The Sn-N pair (Sn_Si–N_Si) in Si (charge 0, spin 1/2, about C3v symmetry, nucleus: Si with 3 Si at 2.33 to 2.34 Å and 1 Sn at 2.54 Å, 2.54 Å from the atom with the most spin, mean of 3 alike) was studied in PBEsol on HSE06 geometries (remark: the isotropic part lacks core polarization), where its A_iso(²⁹Si) equals -1.15 MHz and its ²⁹Si dipolar hyperfine coupling T (A∥ = a_iso + 2T) equals -2.70 MHz.
A Si interstitial in quartz (SiO2) (space group P3221) (charge +1, spin 1/2, about C1 symmetry, nucleus: Si with 3 O at 1.59 to 1.62 Å and 1 Si at 2.30 Å, 2.3 Å from the atom with the most spin) was studied in r2SCAN on HSE06 geometries (remark: the state is in doubt; the isotropic part lacks core polarization), where its A_iso(²⁹Si) equals -270 MHz and its ²⁹Si dipolar hyperfine coupling T (A∥ = a_iso + 2T) equals -16.3 MHz.
N on C's site next to a vacancy of C in 4H-SiC (space group P63mc) (4H polytype, charge 0, spin 1/2, on the hexagonal site of C and the quasi-cubic site of C, about Cs symmetry, nucleus: Si with 2 C at 2.01 Å and 3 Si at 2.37 to 2.63 Å, 2.63 Å from the atom with the most spin) was studied in PBEsol on HSE06 geometries (remark: the isotropic part lacks core polarization), where its A_iso(²⁹Si) equals 34.7 MHz and its ²⁹Si dipolar hyperfine coupling T (A∥ = a_iso + 2T) equals -7.25 MHz.
Within r2SCAN on HSE06 geometries, C on N's site next to P on Si's site in β-Si3N4 (space group P63/m) (charge -1, spin 1/2, on the N site with 3 Si at a mean 1.74 Å, about Cs symmetry, nucleus: Si with 4 N at 1.74 to 1.77 Å, 3.02 Å from the atom with the most spin) (remark: this charge is never the stable one; the isotropic part lacks core polarization) is found to have an A_iso(²⁹Si) of -33.4 MHz and a ²⁹Si dipolar hyperfine coupling T (A∥ = a_iso + 2T) of -1.33 MHz.